Simulation summary

[r2SCAN] CrRh2Ir5 in I4/mmm: abs(m_spin) on Cr (SOC) = 2.29 μ_B, abs(m_spin) on Rh (SOC) = 0.17 μ_B, abs(m_spin) on Ir (SOC) = 0.18 μ_B, total spin moment M_spin with spin–orbit coupling (SOC) = 1.15 μB per formula unit
[r2SCAN] CrMo₂Ta in P4mm: abs(m_spin) on Cr (SOC) = 0.70 μ_B
[r²SCAN+rVV10] Na₃Pa₂Te₆Th in P1̄: abs(m_spin) on Th (SOC) = 0.35 μ_B, abs(m_spin) on Pa (SOC) = 1.36 μ_B, total spin moment M_spin with spin–orbit coupling (SOC) = 4.71 μB per formula unit
[r²SCAN+U+rVV10] Tl2MnAuBr6 in P1: abs(m_spin) on Mn (SOC) = 4.07 μ_B, total spin moment M_spin with spin–orbit coupling (SOC) = 4.02 μB per formula unit